{"formula": "Ti3PtC2", "sg": "P63/mmc, no. 194", "case": "neutral C_i center, 48-atom cell", "xc": "DFT (PBEsol)", "density of electronic states g(E) within roughly 0.4 eV on either side of the Fermi level [states/eV per atom]": 0.505}
{"formula": "Nb2V5Mo5", "sg": "C2/m, no. 12", "case": "neutral vanadium-on-Nb antisite defect, 36-atom cell", "xc": "DFT (PBEsol)", "density of electronic states g(E) within roughly 0.4 eV on either side of the Fermi level [states/eV per atom]": 0.936}
{"formula": "Ba2Zn", "sg": "I4/mmm, no. 139", "case": "Ag_Zn center, 1 in 9", "xc": "rMS-RPBEl", "density of electronic states g(E) within roughly 0.4 eV on either side of the Fermi level [states/eV per atom]": 0.966}
{"formula": "ordered Zr0.5Ti0.5N", "sg": "P-3m1, no. 164", "case": "neutral Ti_Zr center, 32-atom cell", "xc": "r2SCAN-L", "density of electronic states g(E) within roughly 0.4 eV on either side of the Fermi level [states/eV per atom]": 0.373}
{"formula": "Zr3Pd5", "sg": "P4/mmm, no. 123", "xc": "HISS", "density of electronic states g(E) within roughly 0.4 eV on either side of the Fermi level [states/eV per atom]": 0.405}
{"formula": "Y4Ag3Ga", "sg": "R-3m, no. 166", "case": "neutral V_Ag center (site 1 of 2), 32-atom cell", "xc": "DFT (PBEsol)", "density of electronic states g(E) within roughly 0.4 eV on either side of the Fermi level [states/eV per atom]": 0.905}
{"formula": "MoW2Mn6Si3", "sg": "C2/m, no. 12", "xc": "SCAN", "density of electronic states g(E) within roughly 0.4 eV on either side of the Fermi level [states/eV per atom]": 0.433}
{"formula": "NbSn5", "sg": "Pmma", "case": "neutral Nb-on-Sn antisite (10-fold site), 24-atom cell", "xc": "DFT (PBEsol)", "density of electronic states g(E) within roughly 0.4 eV on either side of the Fermi level [states/eV per atom]": 0.514}